amorphous Si₃N₄ bearing 4.3 NH₂ groups and 4.3 NH groups per square nanometer, surface Si atom (bonded to 3 N, and to O of the adsorbate; 1.8 Å below the adsorbate-free surface's top heavy atom) beside reacted 2,2,6,6-tetramethyl-3,5-heptanedione (enol) (inserted into a surface Si-N bond), θ = 0.43 nm⁻² | HSE06 ΔSCF on r2SCAN+rVV10 geometries (remark: its lab check passed, but had no case like this; one small patch, and a learned potential made the glass; the surface is metastable, as it has a lower form; other products may be lower) | binding energy E_b of the silicon 2p3/2 level with respect to the vacuum level of the surface without adsorbates (calibrated to one measured line): 105.64 eV | binding energy offset of the silicon 2p3/2 photoemission peak from the substrate's own peak: 0.37 eV
Si-rich a-SiN:H with 13 at.% H (Si₅₂N₅₆H₁₆ model), reaction Si-Si + NH3 → Si-NH2 + H-Si of one molecule with one Si-Si bond, one 2.37-Å bond chosen because its product lies low, the Si under attack bonded to 3 N and 1 Si, the departing Si to 3 N and 1 Si at 98°, 98° and 117° to that bond | r2SCAN+rVV10 (remark: not checked against measurements; the glass is a bond-switching model; other bonds change too) | encounter complex energy relative to the infinitely separated molecule and glass: 1.21 eV
bare AlN(10-10), N atom (bonded to N and O) of intact adsorbed N2O, coverage 1.08 per nm² | r2SCAN ΔSCF on r2SCAN+rVV10 geometries (remark: its lab check passed, but had no case like this) | N 1s XPS shift due to initial-state effects, measured from the substrate's own peak: 3.69 eV
gaseous GeMe2F, name: fluorodimethylgermanium | G0W0@ωB97X-D3(BJ)//ωB97X-D3(BJ) (remark: not checked against measurements) | ionization energy of occupied level 13, counted from the highest, degenerate levels grouped: 22.6 eV | ionization energy of occupied level 14, counted from the highest, degenerate levels grouped: 23.2 eV | ionization energy of occupied level 15, counted from the highest, degenerate levels grouped: 35.0 eV
clean (110) surface of molybdenum, band of the in-plane vibration of H bonded to three Mo (mixed with the up-and-down vibration of H bonded to three Mo; the higher in wavenumber of 2 such; one mode per cell) at the reacting site after the step aniline → NHPh* + H* (aniline dissociates at a bond to H), 1.1 nm² surface cell | rev-vdW-DF2 (remark: such values missed their lab check in r2SCAN+rVV10; the product may have lower forms) | wave number (harmonic): 833 1/cm
amorphous Ga-Zn-O with Ga:Zn = 2:1, O atom (bonded to 2 Ga and 1 Zn at 1.81 to 2.45 Å), no defects, quench #6 | r2SCAN with semicore states (remark: such values missed their lab check; a learned potential made the glass) | ¹⁷O quadrupolar coupling constant C_Q: 4.38 MHz
regular Ga atom (as a self-trapping site) near the interface of amorphous Al2O3 on amorphous InGa3Zn2O8, 4.1 Å into the amorphous InGa3Zn2O8 from interface 1, at a site bonded to 4 O, Fermi level at the VBM of amorphous InGa3Zn2O8 | r²SCAN (remark: one site in one model; not checked against measurements) | formation energy from the neutral site as built, charge 0: 0.00 eV
tetragonal (P42/nmc) Hf₀.₅Zr₀.₅O₂ co-doped with 12.5 at.% Al and 6.25 at.% W (cation basis), stress-free, Hf₁₃Zr₁₃Al₄W₂O₆₄ SQS supercell, one configuration | HSE06 on r2SCAN+rVV10 geometries (remark: not checked against measurements; the tetragonal cell is distorted, and is tetragonal only on average) | shift of the highest occupied level from its position in the polar Pca2_1 phase, using anion alignment: -0.17 eV | CBM relative to the polar Pca21 phase's CBM, anion-aligned: 0.36 eV
amorphous Ga-Zn-O with Ga:Zn = 1:1, O atom (of a hydroxyl; neighbours Ga at 1.83 Å (which has 4 O), Zn at 1.95 Å (4 O); H at 0.996 Å; 1.0 Å from the defect) at interstitial H (charge -1; as a hydroxyl; nearest metals Ga at 2.4 Å, Zn at 2.5 Å, Zn at 2.5 Å, Ga at 2.8 Å and Ga at 3.0 Å) | HSE06 ΔSCF on r2SCAN geometries (remark: a learned potential made the glass; metals trap two of the electrons; without the cell's charged background, about 0.2 eV higher per unit of positive charge) | oxygen 1s core-level binding energy minus its mean value in the film without defects: 0.97 eV
α-cristobalite SiO2(101) with 4.9 single silanols per nm², reaction O-SiH3* + HCOOH → O-SiH2(O2CH)* + H2 (co-reactant's ligand exchange; following O-H* + SiH3(NiPr2) → O-SiH3* + HNiPr2; the grafted Si is bonded to one O of the surface), 1.63 nm² cell | r2SCAN+rVV10 | ΔE_ZPE for the forward barrier from the adsorbed state: -0.06 eV | ΔE_ZPE of the TS, referenced to infinitely separated reactants: -0.02 eV | change in zero-point energy upon adsorption, before any reaction: 0.04 eV | ZPE(separated products) − ZPE(separated reactants): -0.18 eV
clean (110) surface of tungsten, Cl atom (bonded to Ta, and to W of the surface; one of 2 alike) of intact adsorbed TaCl5, θ = 0.88 nm⁻² | RPBE ΔSCF on r2SCAN+rVV10 geometries (remark: not checked against measurements; partly dissociated, with a bond stretched by over 18%; at best metastable, as a reacted form is lower) | ΔE_B(Cl 2p3/2) + Φ(adsorbate-free surface), relative to the average over 5 Cl bonded to Ta in gaseous TaCl₅: -1.92 eV
wurtzite ZnO (P63mc), Ag on Zn's site, charge -1, no free-carrier scattering, 1e20 defects/cm³, averaged over directions | HSE06 (partly with r2SCAN force constants) + T-matrix and Boltzmann transport (remark: the same calculation in r2SCAN missed its lab check on dopants that give free carriers; the defect's scattering is probably a little low) | phononic thermal conductivity k_ph at 200 K: 43.2 W/m·K | phononic thermal conductivity k_ph at 400 K: 23.5 W/m·K | phononic thermal conductivity k_ph at 600 K: 15.9 W/m·K
gaseous BCl2(hfac), name: dichloro(hexafluoroacetylacetonato)borane | ωB97M-V//ωB97X-D3(BJ) | Cl 3p character of the vertically ionized orbital: 82 % | O 2p character of the vertically ionized orbital: 10 % | C 2p character of the vertically ionized orbital: 8 % | RMS radius of the vertically ionized orbital: 2.1 Å
the reaction Ni(Me-amd)2* → Ni(Me-amd)* + Me-amd* on Al/Ni-terminated NiAl(110) precovered with 7.3 CH3 per nm², 1.64 nm² cell, Me-amd: N,N'-dimethylacetamidinate | RPBE//rev-vdW-DF2 (remark: any barrier to entering the layer is left out; the top lies below the separated reactants or products) | transition-state energy referenced to the vapor-phase reactant: 2.38 eV
amorphous mixed oxide of indium, gallium and zinc in the atomic proportions 3:1:2, Zn atom (bonded to 6 O; 3.52 Å from the defect) at an O vacancy holding two H (charge 0; as two H on metals; the missing O was bonded to 1 In and 2 Zn; nearest metals Zn at 2.0 Å, In at 2.0 Å, Zn at 2.3 Å, In at 3.2 Å and Ga at 3.5 Å) | r²SCAN (remark: such values missed their lab check; a learned potential made the glass) | C_Q (e²qQ/h) of ⁶⁷Zn: 11.8 MHz | η_Q: 0.35
SiO2 on Si0.5Ge0.5(001) strained to Si, Si dangling bond (backed by two Si and one Ge, a model of the Pb1 centre) near the interface, 1.0 Å into the Si0.5Ge0.5 from interface 1, total charge 0, reaction: Si-H → bare Si + H on a nearby anion | r2SCAN + transition-state theory with a kT/h prefactor (remark: one path at one site in one model; the same calculation in HSE06 missed its lab check) | base-10 logarithm of the zero-point-corrected forward rate in s⁻¹ at 125 °C: -21.7 | base-10 logarithm of the zero-point-corrected forward rate in s⁻¹ at 400 °C: -7.3 | log10 of the backward rate constant in s⁻¹, including ZPE correction, at 125 °C: 10.8 | log10 of the backward rate constant in s⁻¹, including ZPE correction, at 400 °C: 11.9